Relaxed structures from a DFT study of these cases:
- a 2-atom Pd cluster on monolayer 1T-HfS2
- a single Pd adatom on monolayer 1T-HfS2
- a 3-atom Pd cluster on monolayer 1T-HfS2
- a 4-atom Pd cluster on monolayer 1T-HfS2
- a 5-atom Pd cluster on monolayer 1T-HfS2
- a 6-atom Pd cluster on monolayer 1T-HfS2

They can include metastable forms and reference structures, such as a clean host or a free molecule. Learned potentials proposed many of the starting structures, and made any amorphous part.

A slab (Hf16Pd6S32), relaxed in PBEsol:
54
Lattice="14.3895 0 0 7.1948 12.4617 0 0 0 21.1873" pbc="T T F"
S 3.585 1.992 1.779
S 14.335 2.051 1.83
S 5.477 5.242 1.793
S 16.168 5.208 1.773
S 7.301 2.021 1.942
S 17.98 8.357 1.854
S 9.022 11.378 1.941
S 19.742 11.43 1.903
S 10.744 2.077 1.98
S 7.251 8.297 1.955
S 16.143 11.455 2.015
S 9.085 5.22 2.086
S 12.462 5.24 2.054
S 14.285 8.404 2.101
S 12.615 11.351 2.094
S 10.863 8.283 2.199
Hf 5.378 3.119 3.096
Hf 16.172 3.115 3.214
Hf 3.607 6.199 3.218
Hf 12.594 3.079 3.339
Hf 14.421 6.188 3.283
Hf 5.419 9.346 3.334
Hf 16.239 9.338 3.303
Hf 7.192 12.457 3.308
Hf 3.59 0.036 3.385
Hf 10.802 0 3.425
Hf 7.187 6.207 3.403
Hf 8.979 9.358 3.443
Hf 7.168 0.029 3.534
Hf 8.979 3.108 3.495
Hf 10.777 6.237 3.688
Hf 12.556 9.393 3.71
S 3.592 4.133 4.616
S 1.765 1.102 4.745
S 14.458 4.089 4.723
S 12.642 1.01 4.814
S 5.327 1.303 4.807
S 6.984 4.063 4.801
S 16.279 7.081 4.771
S 5.328 7.252 4.752
S 7.136 10.429 4.815
S 9.027 1.046 4.927
S 18.09 10.388 4.861
S 10.915 3.894 5.024
S 12.919 7.089 5.035
S 8.723 7.369 5.037
S 10.528 10.578 5.034
S 14.604 10.576 5.103
Pd 8.91 5.101 5.582
Pd 12.529 11.579 5.599
Pd 10.696 8.386 5.737
Pd 16.249 9.159 5.906
Pd 11.416 5.854 6.249
Pd 13.312 9.004 6.25

A slab (Hf16Pd6S32), relaxed in rev-vdW-DF2:
54
Lattice="14.5171 0 0 7.2586 12.5722 0 0 0 21.3752" pbc="T T F"
S 3.616 2.011 1.802
S 16.32 5.247 1.788
S 5.524 5.287 1.811
S 14.466 2.07 1.853
S 18.134 8.434 1.885
S 19.918 11.533 1.928
S 7.366 2.041 1.971
S 10.837 2.099 2.01
S 7.311 8.372 1.973
S 9.103 11.484 1.962
S 16.289 11.55 2.048
S 9.17 5.266 2.126
S 12.565 5.288 2.083
S 14.41 8.483 2.138
S 12.728 11.444 2.137
S 10.963 8.354 2.248
Hf 5.426 3.148 3.115
Hf 16.322 3.138 3.247
Hf 3.641 6.259 3.245
Hf 14.555 6.237 3.285
Hf 21.771 12.568 3.339
Hf 3.629 0.034 3.415
Hf 12.713 3.108 3.359
Hf 7.251 6.261 3.426
Hf 5.465 9.431 3.362
Hf 16.379 9.416 3.355
Hf 10.894 0.003 3.454
Hf 9.062 3.146 3.539
Hf 9.058 9.443 3.461
Hf 7.23 0.031 3.564
Hf 10.871 6.299 3.756
Hf 12.666 9.47 3.788
S 3.627 4.172 4.646
S 12.755 1.023 4.845
S 1.783 1.113 4.779
S 5.378 1.312 4.836
S 7.043 4.107 4.831
S 14.588 4.13 4.752
S 16.418 7.133 4.797
S 5.376 7.314 4.783
S 7.201 10.52 4.846
S 18.259 10.488 4.894
S 9.101 1.053 4.966
S 13.037 7.149 5.047
S 11.016 3.928 5.057
S 8.788 7.44 5.059
S 14.721 10.641 5.117
S 10.615 10.68 5.061
Pd 8.996 5.147 5.661
Pd 12.646 11.679 5.682
Pd 10.767 8.473 5.829
Pd 16.394 9.226 5.983
Pd 11.53 5.924 6.333
Pd 13.405 9.062 6.353

A slab (Hf16Pd6S32), relaxed in PBEsol:
54
Lattice="14.3895 0 0 7.1948 12.4617 0 0 0 21.1873" pbc="T T F"
S 5.378 5.193 1.78
S 9.011 5.194 1.78
S 7.195 8.351 1.818
S 3.569 1.999 1.918
S 7.195 1.967 1.903
S 10.82 2 1.918
S 14.39 2.065 1.907
S 12.66 5.214 1.934
S 16.119 5.213 1.933
S 19.734 11.476 1.949
S 10.896 8.377 1.995
S 17.882 8.377 1.995
S 9.045 11.476 1.95
S 14.389 8.358 2.209
S 12.625 11.378 2.173
S 16.154 11.379 2.173
Hf 5.396 3.141 3.22
Hf 8.994 3.141 3.22
Hf 7.195 6.244 3.247
Hf 1.808 3.107 3.345
Hf 12.581 3.107 3.344
Hf 3.618 6.201 3.262
Hf 10.772 6.201 3.262
Hf 5.422 9.356 3.287
Hf 8.967 9.357 3.29
Hf 14.389 0.004 3.372
Hf 3.598 0.007 3.51
Hf 10.791 0.008 3.51
Hf 14.39 6.187 3.502
Hf 7.195 0.074 3.598
Hf 12.557 9.315 3.663
Hf 16.221 9.315 3.663
S 3.641 4.142 4.729
S 10.748 4.142 4.729
S 7.195 4.195 4.67
S 5.434 7.242 4.702
S 8.955 7.242 4.703
S 14.39 4.069 4.846
S 7.194 10.373 4.771
S 1.756 1.08 4.859
S 12.633 1.081 4.859
S 5.367 1.298 4.916
S 9.024 1.297 4.915
S 12.391 6.998 4.98
S 16.389 6.998 4.981
S 10.482 10.384 5.005
S 14.389 10.449 5.042
S 18.296 10.384 5.004
Pd 12.432 11.608 5.71
Pd 16.346 11.608 5.71
Pd 14.39 7.845 5.786
Pd 11.972 8.992 6.233
Pd 16.808 8.994 6.233
Pd 14.392 10.172 7.206

A slab (Hf16Pd6S32), relaxed in rev-vdW-DF2:
54
Lattice="14.5171 0 0 7.2586 12.5722 0 0 0 21.3752" pbc="T T F"
S 5.433 5.241 1.802
S 9.083 5.241 1.8
S 7.259 8.41 1.831
S 3.599 2.02 1.948
S 7.258 1.989 1.924
S 10.919 2.019 1.946
S 14.518 2.084 1.942
S 12.775 5.255 1.959
S 16.261 5.254 1.961
S 10.994 8.449 2.016
S 18.041 8.448 2.015
S 9.124 11.583 1.975
S 19.912 11.583 1.974
S 12.741 11.478 2.216
S 16.295 11.478 2.215
S 14.517 8.439 2.26
Hf 5.442 3.171 3.246
Hf 9.075 3.171 3.244
Hf 3.652 6.252 3.28
Hf 7.258 6.298 3.29
Hf 10.865 6.252 3.277
Hf 5.473 9.438 3.299
Hf 9.042 9.436 3.298
Hf 14.515 0.002 3.407
Hf 1.822 3.137 3.384
Hf 12.694 3.136 3.382
Hf 3.633 0.009 3.547
Hf 10.879 0.009 3.547
Hf 14.517 6.252 3.543
Hf 7.256 0.085 3.638
Hf 12.655 9.393 3.717
Hf 16.379 9.392 3.713
S 7.259 4.228 4.705
S 5.477 7.311 4.733
S 9.04 7.311 4.733
S 3.678 4.183 4.766
S 10.839 4.184 4.763
S 7.258 10.455 4.798
S 1.777 1.087 4.9
S 12.742 1.087 4.898
S 14.517 4.109 4.888
S 5.42 1.312 4.954
S 9.103 1.314 4.951
S 12.502 7.053 5.002
S 16.532 7.055 5.004
S 10.568 10.472 5.023
S 18.465 10.474 5.022
S 14.517 10.548 5.053
Pd 12.516 11.719 5.794
Pd 16.508 11.724 5.796
Pd 14.515 7.843 5.916
Pd 12.088 9.065 6.296
Pd 16.94 9.072 6.294
Pd 14.513 10.273 7.248
